Computed values

[HSE06 hybrid DFT] NaY₁₅In₁₅AsO₄₈ (space group P1): ΔHf = -2.54 eV/atom
[r2SCAN meta-GGA] TlTiSbO6 (space group P312), (10-11) surface (remark: may be polar): surface energy per unit area = 0.95 J/m^2
[r2SCAN+rVV10] CuHgBeAlTe₄ (space group I-4): net magnetic moment μ = 0.00 μB per atom
[r2SCAN meta-GGA] VAl₁₂ (space group P6₃/m): shear modulus G = 32 GPa, modulus of elasticity = 86 GPa
[r2SCAN meta-GGA] WMo₂GaB₃ (space group Cmcm): net magnetic moment μ = 0.00 μB per atom
[DFT (PBEsol)] K₃BeF₅ (space group I4/mcm): calculated minimum direct band gap = 6.41 eV
[the RPA on parting layers (on PBEsol's orbitals, with r2SCAN+rVV10's spacing and relaxation)] Mo₂Re₃O₂N₈H₅ (space group Cm): RPA interlayer binding energy = 96.7 meV/Å^2
[r2SCAN meta-GGA] KTi6Ru6Al2Bi2 (space group P-4m2): average volume per atom = 18.4 Å³ per atom
[HSE06 hybrid DFT] Ca₃HgMo₄O₁₆ (space group P-4): calculated Eg^SOC = 3.48 eV
[r2SCAN meta-GGA] Lu₄Cu₃Ag (space group Im-3m), neutral Cu vacancy defect, under copper-rich conditions: defect formation enthalpy ΔHf = 1.29 eV
[r2SCAN meta-GGA] RbNbTeO₆ (space group Ima2): average volume per atom = 15.2 Å³ per atom
[r2SCAN meta-GGA] Ta₅Zn (space group P4/mmm): average volume per atom = 17.3 Å³ per atom
[r2SCAN+rVV10] CsHf₆Te₂ (space group I4/mmm): ΔHf = -0.44 eV/atom
[r2SCAN meta-GGA] UAu₂Al₂ (space group P4/nmm): net magnetic moment μ = 0.00 μB per atom
[r2SCAN meta-GGA] MgCdZn2Te4 (space group I-42m), (001) surface: surface energy per unit area = 0.37 J/m^2
[r2SCAN meta-GGA] Ba₂LuBO₂N₂ (space group P4/mmm): net magnetic moment μ = 0.00 μB per atom